Computed values

Mn3Fe3SnGe in P-6m2, 1 + 1 superlattice; LDA; total magnetic moment per atom: 1.29 μB/atom